LDA predicts that MoSeTe [P-6m2] (remark: doubtful: the gap is so narrow that the bands may be inverted) has a directionally averaged hole effective mass (harmonic mean) of 1.009 m_0.